PBEsol+SOC predicts that CaVZnF6 (P312) (+3.6% biaxial strain in the (0001) plane) has a magnetic moment of 0.3 μB/atom. r²SCAN gives Al2AgCuCo4 (Cmmm) a magnetic moment of 0.8 μB/atom. GGA-PBEsol gives InEr2La (P4/mmm) a magnetic moment of 1.2 μB/atom. r²SCAN gives ZnRh3Ag2 (P4/mmm) a magnetic moment of 0.3 μB/atom. LDA predicts that Cr2PbO6 (P-31m) has a magnetic moment of 0.2 μB/atom. r2SCAN+rVV10 predicts that VZr2N3 (C2/m) has a magnetic moment of 0.4 μB/atom. mBEEF predicts that CuCo3 (P4/mmm) has a magnetic moment of 1.4 μB/atom. GGA-PBEsol predicts that GaCo2Ge (Fm-3m) (under biaxial strain of +1.5% in the (001) plane) has a magnetic moment of 0.3 μB/atom.